[r2SCAN meta-GGA] La2BiS [R-3m], selenium substitutional on sulfur, 14.3% Se: lattice constant a = 4.454 Å, lattice constant c = 21.79 Å, mean distance from the doped site to its 6 nearest neighbours = 3.109 Å, change in volume per atom = 0.781 %